Computed values

DFT-r2SCAN run on IrNi3Ge2Si2 [Pm], +1.2% [001] uniaxial strain finished: longest distance from Ni to its first shell of neighbours = 2.876 Å, mean transverse strain = -0.373 %
DFT-r2SCAN run on Hf2NiSi2 (hafnium nickel silicide) [C2/m], (001) biaxial strain, ε = +1.2% finished: longest distance from Ni to its first shell of neighbours = 2.381 Å, strain normal to the (001) plane = -1.151 %
r2SCAN+rVV10 run on nickel hexathiohypodiphosphate [C2/m], +1% [100] uniaxial strain finished: longest distance from Ni to its first shell of neighbours = 2.457 Å, mean transverse strain = -0.174 %
DFT-r2SCAN run on CoPd2NiSi4 [Pm], -1% biaxial strain in the (001) plane finished: longest distance from Ni to its first shell of neighbours = 2.799 Å, strain normal to the (001) plane = 0.730 %
DFT-r2SCAN run on VNi2Si (vanadium nickel silicide) [P2_1/m], at 20 gigapascals finished: longest distance from Ni to its first shell of neighbours = 2.649 Å, change in volume = -7.522 %
DFT-PBEsol run on YNiS3 (yttrium nickel sulfide) [Pnma], (001) biaxial strain, ε = -2% finished: longest distance from Ni to its first shell of neighbours = 2.334 Å, strain normal to the (001) plane = 5.513 %
DFT-r2SCAN run on Ti5Pd2NiSi8 [Pm], -1% biaxial strain in the (001) plane finished: longest distance from Ni to its first shell of neighbours = 2.456 Å, strain normal to the (001) plane = 0.861 %
DFT-PBEsol run on intermetallic Fe4PtNi [Cmmm] finished: longest distance from Ni to its first shell of neighbours = 2.590 Å
DFT-r2SCAN run on Zr3NiO (zirconium nickel oxide) [Cmcm], -0.5% [100] uniaxial strain finished: longest distance from Ni to its first shell of neighbours = 2.658 Å, mean transverse strain = 0.147 %
DFT-PBEsol run on intermetallic Co2Pt2Ni3 [C2/m], +2.4% [010] uniaxial strain finished: longest distance from Ni to its first shell of neighbours = 2.617 Å, mean transverse strain = -0.860 %